## BiSnGeO5 [P1]
r2SCAN+rVV10 results
calculated band gap E_g: 1.14 eV

## K5TiVOF12 [Cm, monoclinic]
DFT-r2SCAN results
enthalpy of formation: -3.23 eV per atom

## tetragonal CoSe
r2SCAN+rVV10 results
magnetic moment per atom: 0.00 μ_B/atom

## MoAlCN [P63mc, hexagonal]
DFT-r2SCAN results
V/N: 9.3 Å^3/atom

## Ba3Sm4O9 [R3, rhombohedral]
r2SCANh results
remark: 4f moments left out
magnetic moment per atom: 0.00 μ_B/atom

## HfPtGe [Pnma, orthorhombic], start: HSE06
G0W0@HSE06 with spin-orbit coupling results
energy margin of the class assignment at the G0W0 level: 1.25 eV
E_inv (G0W0, negative for inverted bands): -2.31 eV
lasting inversion energy E_inv at the G_0W_0 level: -1.25 eV

## MgMo2Se7 [P-3m1]
r2SCAN+rVV10 results
V/N: 22.5 Å^3/atom

## CoSbO4 [I41md, tetragonal]
DFT-HSE06 results
magnetic moment per atom: 0.00 μ_B/atom

## LaFeGe [P-6m2, hexagonal]
DFT-r2SCAN results
enthalpy of formation: -0.42 eV per atom

## Pt2TiO6 [P2/m, monoclinic]
DFT-HSE06 results
calculated direct band gap: 1.66 eV
mass per unit volume: 9.37 g/cm³

## RhPtZn2 [Fm-3m, cubic]
DFT-r2SCAN results
magnetic moment per atom: 0.00 μ_B/atom

## NiPt (0 1 1) [Pmma, orthorhombic]
DFT-r2SCAN results
electron work function: 5.05 eV

## K4Mg2OsTaO6F6 [P4/mmm, tetragonal]
DFT-r2SCAN results
V/N: 12.5 Å^3/atom

## Ba2Sr2MnFeTaWO12 [Cc], (111) surface
DFT-r2SCAN results
surface energy γ: 1.08 J/m²

## Ti2MnNiGe2 [Pmn21, orthorhombic]
r2SCAN+rVV10 results
enthalpy of formation: -0.62 eV per atom

## Pt3AlO2 [R-3m, rhombohedral]
DFT-r2SCAN results
remark: the magnetic order is undecided
magnetic moment per atom: 0.12 μ_B/atom